DFT results

ordered SrZn$_{0.75}$Hg$_{0.25}$As in P1 / DFT-PBEsol / polycrystalline shear modulus in the Voigt-Reuss-Hill approximation 23.67 GPa / Young's modulus (Voigt–Reuss–Hill average) 61.21 GPa / Poisson's ratio (Voigt–Reuss–Hill average) 0.293 / polycrystalline longitudinal sound velocity 3.758 km s⁻¹ / transverse sound velocity v$_{t}$ of the polycrystalline aggregate 2.033 km s⁻¹ / Θ$_{D}$ (elastic) 230.1 K
PtCuCa$_{2}$N in P4/mmm / hybrid DFT (HSE06) / polycrystalline shear modulus in the Voigt-Reuss-Hill approximation 48.68 GPa / Young's modulus (Voigt–Reuss–Hill average) 122.3 GPa / C11 147.5 GPa / C12 36.62 GPa / C13 43.59 GPa / C33 223.2 GPa
Cd3Zn2SeTe4 in R3m / Stillinger-Weber (force field) / polycrystalline shear modulus in the Voigt-Reuss-Hill approximation 21.81 GPa / Young's modulus (Voigt–Reuss–Hill average) 56.96 GPa / C11 83.83 GPa / C12 35.42 GPa / C13 30.85 GPa / C33 78.85 GPa
ordered K$_{2}$S$_{0.5}$Se$_{0.5}$ in C2/m / rVV10 / polycrystalline shear modulus in the Voigt-Reuss-Hill approximation 6.04 GPa / Young's modulus (Voigt–Reuss–Hill average) 16.55 GPa / Poisson's ratio (Voigt–Reuss–Hill average) 0.370 / polycrystalline longitudinal sound velocity 3.446 km s⁻¹ / transverse sound velocity v$_{t}$ of the polycrystalline aggregate 1.565 km s⁻¹
In$_{2}$AgLiSeS$_{3}$ in P1 / MACE-MPA-0+D3(BJ) (machine-learned potential) / polycrystalline shear modulus in the Voigt-Reuss-Hill approximation 14.15 GPa / Young's modulus (Voigt–Reuss–Hill average) 38.55 GPa / frequency of the highest optical mode at Γ in the computed cell 391.7 cm-1 / energy of mixing ΔE$_{mix}$ (reference states: LiAgIn$_{2}$S$_{4}$ and LiAgIn$_{2}$Se$_{4}$, both in space group I-4) 2.094 meV per atom / Poisson's ratio (Voigt–Reuss–Hill average) 0.362 / polycrystalline longitudinal sound velocity 3.815 km s⁻¹
ZnMgGeS$_{4}$ in I-4 / PET-OMat-S+D3(BJ) (machine-learned potential) / polycrystalline shear modulus in the Voigt-Reuss-Hill approximation 24.18 GPa / Young's modulus (Voigt–Reuss–Hill average) 61.27 GPa / C11 64.96 GPa / C12 35.84 GPa / C13 34.14 GPa / C33 57.45 GPa
ordered Cd$_{0.6}$Zn$_{0.4}$S$_{0.8}$Se$_{0.2}$ in R3m / Stillinger-Weber (force field) / polycrystalline shear modulus in the Voigt-Reuss-Hill approximation 36.52 GPa / Young's modulus (Voigt–Reuss–Hill average) 94.05 GPa / C11 128.4 GPa / C12 47.44 GPa / C13 45.83 GPa / C33 129.7 GPa
AgTiCl$_{6}$ in P-1 / SevenNet-l3i5 (machine-learned potential) / polycrystalline shear modulus in the Voigt-Reuss-Hill approximation 4.14 GPa / Young's modulus (Voigt–Reuss–Hill average) 10.40 GPa / Poisson's ratio (Voigt–Reuss–Hill average) 0.255 / polycrystalline longitudinal sound velocity 2.145 km s⁻¹ / transverse sound velocity v$_{t}$ of the polycrystalline aggregate 1.230 km s⁻¹ / Θ$_{D}$ (elastic) 134.1 K
half-Heusler SnPtZr / DFT-PBEsol / polycrystalline shear modulus in the Voigt-Reuss-Hill approximation 69.01 GPa / Young's modulus (Voigt–Reuss–Hill average) 179.3 GPa / C11 227.9 GPa / C12 108.9 GPa / C44 76.16 GPa
HfRhPt in Imm2 / PET-OMAD-S (machine-learned potential) / polycrystalline shear modulus in the Voigt-Reuss-Hill approximation 51.69 GPa / Young's modulus (Voigt–Reuss–Hill average) 142.4 GPa / Poisson's ratio (Voigt–Reuss–Hill average) 0.378 / polycrystalline longitudinal sound velocity 4.017 km s⁻¹ / transverse sound velocity v$_{t}$ of the polycrystalline aggregate 1.781 km s⁻¹ / Θ$_{D}$ (elastic) 236.6 K
Ru$_{3}$Nb$_{5}$ in P4/mmm / MACE-MPA-0 (machine-learned potential) (remark: doubtful: the cell is unstable against strain in DFT) / polycrystalline shear modulus in the Voigt-Reuss-Hill approximation 43.36 GPa / Young's modulus (Voigt–Reuss–Hill average) 122.0 GPa / C11 253.9 GPa / C12 197.7 GPa / C13 182.5 GPa / C33 337.6 GPa
BaZrSb2O8 in P-3m1 / SevenNet-l3i5 (machine-learned potential) / polycrystalline shear modulus in the Voigt-Reuss-Hill approximation 17.86 GPa / Young's modulus (Voigt–Reuss–Hill average) 47.84 GPa / C11 100.5 GPa / C12 63.78 GPa / C13 20.44 GPa / C33 65.62 GPa
InBaO$_{6}$I in P312 / DFT-PBEsol / polycrystalline shear modulus in the Voigt-Reuss-Hill approximation 33.86 GPa / Young's modulus (Voigt–Reuss–Hill average) 89.44 GPa / C11 167.5 GPa / C12 91.88 GPa / C13 47.96 GPa
LiBa2CuP2 in P-6m2 / DFT-PBEsol / polycrystalline shear modulus in the Voigt-Reuss-Hill approximation 35.49 GPa / Young's modulus (Voigt–Reuss–Hill average) 87.16 GPa / C11 104.1 GPa / C12 28.06 GPa / C13 31.85 GPa
AlZn$_{3}$Ni$_{4}$ in I4/mmm / SevenNet-l3i5 (machine-learned potential) / polycrystalline shear modulus in the Voigt-Reuss-Hill approximation 37.06 GPa / Young's modulus (Voigt–Reuss–Hill average) 103.0 GPa / C11 215.8 GPa / C12 108.0 GPa / C13 150.3 GPa / C33 157.9 GPa
rock-salt BaTe in Fm-3m / PET-OMAD-S (machine-learned potential) / polycrystalline shear modulus in the Voigt-Reuss-Hill approximation 15.68 GPa / Young's modulus (Voigt–Reuss–Hill average) 40.08 GPa / C11 72.89 GPa / C12 8.63 GPa / C44 9.27 GPa / frequency of the highest optical mode at Γ in the computed cell 98.98 cm-1